First-principles data

Ta2HfSiC4 (P3m1, no. 156) / DFT (PBEsol) / B0 200 GPa
Li2BaCaBi2 (P-3m1) / PET-OMat-S (machine-learned potential) / B0 29 GPa
BaSrZnP2 (Cmc21) / PET-OMat-S (machine-learned potential) / B0 35 GPa
YTi2Al6 (P6/mmm, no. 191) / HSE06 hybrid DFT / B0 101 GPa